Calculated properties

## hydroxylated (1̄11) face of monoclinic-phase HfO₂ bearing 2.3 terminal and 2.3 bridging OH groups per square nanometer, surface Hf atom (bonded to 6 O, and to O of the adsorbate; 1.9 Å below the adsorbate-free surface's top heavy atom) beside the adsorbed product of the step O-Hf(NEt2)3* + H2O → O-Hf(NEt2)2(OH)* + HNEt2 (earlier: Hf(NEt2)4 binds at O-H and loses NEt2 as HNEt2), coverage 0.76 per nm²
r2SCAN ΔSCF on r2SCAN+rVV10 geometries results
remark: its lab check passed, but had no case like this; its calibration, in a metal, may not carry over; the product may have lower forms; less sure for a transition metal in a compound
core-level Hf 4f7/2 binding energy (from the vacuum level of the adsorbate-free surface, calibrated to one measured line): 21.31 eV